DFT results

## non-crystalline SiO2 carrying 4.1 OH per nm² of surface, C atom (in C7H6O; bonded to H, O and C, and to O of the surface) of reacted benzaldehyde (inserted into a surface Si-O bond), coverage = 0.69/nm2
r2SCAN ΔSCF on r2SCAN+rVV10 geometries results
remark: its lab check passed, but had no case like this; one small patch, and a learned potential made the glass; the surface is metastable, as it has a lower form; other products may be lower
C 1s core ionization energy (relative to the vacuum level of the surface with no adsorbate, calibrated using one experimental peak): 294.06 eV